Calculated properties

1. Si(001)-(2×1) slab with the remaining surface sites passivated by hydrogen, band of the umbrella of SiH3 bonded to Si (one mode per cell) at the reacting site after the step Si2H6(g) → SiH3* + SiH3* (at the two atoms of one dimer (bare Si and bare C)), simulation cell of 2.4 nm²: PBEsol (remark: not checked against measurements; the product may have lower forms) infrared intensity (per cell, field normal to the surface) 63 km/mol